| Crystal | System | Functional | Remark | Film energy relative to the polar orthorhombic phase (Pca2_1) film [meV per formula unit] |
|---|---|---|---|---|
| antipolar orthorhombic (Pbca) Hf0.5Zr0.5O2 with Sc on 6.25% of the cation sites and compensating vacancies on 1.56% of the O sites | clamped to the polar phase's (111) plane at +2% biaxial strain, in its own lowest orientation, one quasi-random Hf15Zr15Sc2O63 cell | HSE06 on r2SCAN+rVV10 geometries | not checked against measurements | -0.1 |